bare (100) face of MgO, Ti atom (in Cl3Ti; bonded to 3 Cl, and to 2 O of the surface) of the adsorbed product of the step TiCl4 → TiCl3* + Cl*, surface concentration Γ = 0.71 nm⁻² by r²SCAN+rVV10 (remark: the product may have lower forms) → shortest Ti–Cl bond length 2.21 Å, longest Ti–Cl bond 2.41 Å, closest Ti–O contact distance to the surface 1.89 Å, largest Ti(adsorbate)–O(surface) bond distance 1.92 Å, height above the topmost non-hydrogen atom of the adsorbate-free surface 1.9 Å